Simulation summary

## TiS₂, two-dimensional crystal, +3% biaxial strain in its plane
LDA results
EA: 5.90 eV